Calculated properties

[DD-RSH-CAM] Mg3CdTe4 (P-43m), interstitial B, an ordered alloy: nearest-neighbour B–Te distance, charge state +3 = 2.32 Å, nearest-neighbour B–Cd distance, charge state +1 = 2.18 Å, nearest-neighbour B–Te distance, charge state 0 = 2.12 Å, nearest-neighbour B–Te distance, charge state -1 = 2.23 Å, nearest-neighbour B–Cd distance, charge state -2 = 2.23 Å